Simulation summary

a single Ta adatom at a close-packed step of V(110) / transition-state theory on RPBE with PBEsol's prefactor (remark: the same calculation in r2SCAN+rVV10 missed its lab check on barriers; the adatom is metastable, as it's lower once it enters or rearranges the surface) / adatom jump rate per path on the terrace at 25 °C 2.7e+08 s⁻¹ / adatom jump rate per path on the terrace at 100 °C 1.5e+09 s⁻¹ / adatom jump rate per path on the terrace at 250 °C 1.1e+10 s⁻¹ / adatom jump rate per path on the terrace at 400 °C 3.2e+10 s⁻¹
single Mg adatom at an A step (with a square microfacet) of Al(111) / transition-state theory on PBEsol with r2SCAN+rVV10's prefactor (remark: the same calculation in r2SCAN+rVV10 missed its lab check on barriers; only a scale, as the barrier is under 3 kT) / adatom jump rate per path on the terrace at 25 °C 8e+11 s⁻¹ / adatom jump rate per path on the terrace at 100 °C 9.1e+11 s⁻¹ / adatom jump rate per path on the terrace at 250 °C 1e+12 s⁻¹ / adatom jump rate per path on the terrace at 400 °C 1.1e+12 s⁻¹
a single Co adatom at a close-packed step of Ta(110) / transition-state theory on r2SCAN+rVV10 with PBEsol's prefactor (remark: this method missed its lab check on barriers; functionals disagree on its spin; the slab's magnetism may be an artefact) / adatom jump rate per path on the terrace at 25 °C 18000 s⁻¹ / adatom jump rate per path on the terrace at 100 °C 760000 s⁻¹ / adatom jump rate per path on the terrace at 250 °C 5.3e+07 s⁻¹ / adatom jump rate per path on the terrace at 400 °C 5.7e+08 s⁻¹
Mg monomer at a close-packed step on Au(100) / transition-state theory on PBEsol with r2SCAN+rVV10's prefactor (remark: the same calculation in r2SCAN+rVV10 missed its lab check on barriers) / adatom jump rate per path on the terrace at 25 °C 15 s⁻¹ / adatom jump rate per path on the terrace at 100 °C 3200 s⁻¹ / adatom jump rate per path on the terrace at 250 °C 1.5e+06 s⁻¹ / adatom jump rate per path on the terrace at 400 °C 4.4e+07 s⁻¹
isolated Ni adatom at the B-type step (triangular microfacet) on Ag(111) / transition-state theory on RPBE with r2SCAN+rVV10's prefactor (remark: the same calculation in r2SCAN+rVV10 missed its lab check on barriers; only a scale, as the barrier is under 3 kT) / adatom jump rate per path on the terrace at 25 °C 3.2e+11 s⁻¹ / adatom jump rate per path on the terrace at 100 °C 4.7e+11 s⁻¹ / adatom jump rate per path on the terrace at 250 °C 7.2e+11 s⁻¹ / adatom jump rate per path on the terrace at 400 °C 9.1e+11 s⁻¹
isolated Ti adatom at the B-type step (triangular microfacet) on Co(0001) / transition-state theory on r2SCAN+rVV10 with RPBE's prefactor (remark: this method missed its lab check on barriers; the search for paths was incomplete) / adatom jump rate per path on the terrace at 25 °C 2.9e+10 s⁻¹ / adatom jump rate per path on the terrace at 100 °C 7.2e+10 s⁻¹
single In adatom at an A step (with a square microfacet) of Ni(111) / transition-state theory on RPBE (remark: the same calculation in r2SCAN+rVV10 missed its lab check on barriers; only a scale, as the barrier is under 3 kT) / adatom jump rate per path on the terrace at 25 °C 2.2e+11 s⁻¹ / adatom jump rate per path on the terrace at 100 °C 2.8e+11 s⁻¹ / adatom jump rate per path on the terrace at 250 °C 3.7e+11 s⁻¹ / adatom jump rate per path on the terrace at 400 °C 4.3e+11 s⁻¹
Co monomer at a close-packed step on Pd(100) / transition-state theory on PBEsol (remark: the same calculation in r2SCAN+rVV10 missed its lab check on barriers) / adatom jump rate per path on the terrace at 25 °C 3.1e-06 s⁻¹ / adatom jump rate per path on the terrace at 100 °C 0.014 s⁻¹ / adatom jump rate per path on the terrace at 250 °C 190 s⁻¹ / adatom jump rate per path on the terrace at 400 °C 39000 s⁻¹